{"formula": "(112̄0)-oriented YCuP surface", "sg": "P6̄m2", "case": "t_film = 9.7 Å", "xc": "DFT (LDA)", "remark": "doubtful: it includes the strain energy of another functional's geometry", "surface energy γ [J/m^2]": 1.79}
{"formula": "(101)-oriented MgLa₃Y₂ surface", "sg": "P4/mmm", "case": "t_film = 10.6 Å", "xc": "DFT (LDA)", "remark": "doubtful: it includes the strain energy of another functional's geometry", "surface energy γ [J/m^2]": 1.03}
{"formula": "(100)-oriented AuAg₂In surface", "sg": "I4̄m2", "case": "t_film = 4.2 Å", "xc": "WC", "remark": "doubtful: it includes the strain energy of another functional's geometry", "surface energy γ [J/m^2]": 1.08}
{"formula": "(001)-oriented Ti₆Ru₅Ir surface", "sg": "Immm", "case": "t_film = 19.4 Å", "xc": "HISS", "remark": "doubtful: it includes the strain energy of another functional's geometry", "surface energy γ [J/m^2]": 3.07}
{"formula": "(001)-oriented BaZnSn₂ surface", "sg": "Cmcm", "case": "t_film = 9.5 Å", "xc": "DFT-PBEsol", "surface energy γ [J/m^2]": 0.63}
{"formula": "(101)-oriented Sc₂NbSi₂ surface", "sg": "P4/mbm", "case": "t_film = 13.0 Å", "xc": "hybrid DFT (HSE06)", "remark": "doubtful: it includes the strain energy of another functional's geometry", "surface energy γ [J/m^2]": 2.08}
{"formula": "(112̄0)-oriented MgZrO₃ surface", "sg": "R3̄", "case": "t_film = 5.3 Å", "xc": "hybrid DFT (HSE06)", "surface energy γ [J/m^2]": 1.07}
{"formula": "(112̄0)-oriented Sc₂Te₃ surface", "sg": "R3̄", "case": "t_film = 7.0 Å", "xc": "MACE-MPA-0 (machine-learned potential)", "surface energy γ [J/m^2]": 0.43}
{"formula": "(110)-oriented LaAgZn₂ surface", "sg": "Fm3̄m", "case": "t_film = 9.7 Å", "xc": "DFT-PBEsol", "surface energy γ [J/m^2]": 1.01}
{"formula": "(101̄0)-oriented Y₃PTe₂ surface", "sg": "P3̄m1", "case": "t_film = 7.1 Å", "xc": "r2SCAN+SOC", "surface energy γ [J/m^2]": 1.09}
{"formula": "(110)-oriented V₅W₄Cr surface", "sg": "P4/mmm", "case": "t_film = 4.3 Å", "xc": "hybrid DFT (HSE06)", "remark": "doubtful: it includes the strain energy of another functional's geometry", "surface energy γ [J/m^2]": 3.32}
{"formula": "(010)-oriented Ge₂Bi₂Se₅ surface", "sg": "Cm", "case": "t_film = 5.7 Å", "xc": "DFT-PBEsol", "surface energy γ [J/m^2]": 0.16}
{"formula": "(110)-oriented Cr₂Rh₃Zn surface", "sg": "P4/mmm", "case": "t_film = 6.3 Å", "xc": "DFT (r2SCAN)", "remark": "doubtful", "surface energy γ [J/m^2]": 1.93}
{"formula": "Pd2CuAl", "sg": "I4/mmm", "case": "(100) surface, 12.0 Å film", "xc": "PET-MAD-S 1.6 (machine-learned potential)", "surface energy γ [J/m^2]": 1.67}
{"formula": "(001)-oriented PbAl₂TiO₆ surface", "sg": "C2/c", "case": "t_film = 11.1 Å", "xc": "DFT-PBEsol", "surface energy γ [J/m^2]": 0.99}
{"formula": "(100)-oriented LaPdSn₂ surface", "sg": "Cmcm", "case": "t_film = 6.7 Å", "xc": "DFT-PBEsol", "surface energy γ [J/m^2]": 1.06}
{"formula": "(101̄1)-oriented Ag₂Al₃ surface", "sg": "R3̄m", "case": "t_film = 7.6 Å", "xc": "EAM (force field)", "surface energy γ [J/m^2]": 1.09}
{"formula": "(010)-oriented Ca₃Ga₂Ge₂ surface", "sg": "Immm", "case": "t_film = 8.9 Å", "xc": "MACE-MPA-0 (machine-learned potential)", "surface energy γ [J/m^2]": 0.80}
{"formula": "(100)-oriented Tl₂HgSnTe₄ surface", "sg": "I4̄2m", "case": "t_film = 4.2 Å", "xc": "optB88-vdW", "remark": "doubtful: it includes the strain energy of another functional's geometry", "surface energy γ [J/m^2]": 0.32}
{"formula": "(010)-oriented Sc₃Te₂S₂ surface", "sg": "C2/m", "case": "t_film = 9.4 Å", "xc": "DFT-PBEsol", "surface energy γ [J/m^2]": 0.79}
{"formula": "cherepanovite (RhAs)", "case": "(100) surface plane, t_film = 8.4 Å", "xc": "SevenNet-l3i5 (machine-learned potential)", "surface energy γ [J/m^2]": 1.02}
{"formula": "(010)-oriented Ga₃AlN₄ surface", "sg": "Cm", "case": "t_film = 7.9 Å", "xc": "r2SCAN+D3(BJ)", "remark": "doubtful: it includes the strain energy of another functional's geometry", "surface energy γ [J/m^2]": 2.33}
{"formula": "(010)-oriented BaLa₅Sb₆ surface", "sg": "C2/m", "case": "t_film = 20.8 Å", "xc": "BEEF-vdW", "remark": "doubtful: it includes the strain energy of another functional's geometry", "surface energy γ [J/m^2]": 0.86}
{"formula": "Sr2CdSb2", "sg": "Cmc21", "case": "(100) surface, 9.5 Å film", "xc": "PET-MAD-S 1.6 (machine-learned potential)", "surface energy γ [J/m^2]": 0.79}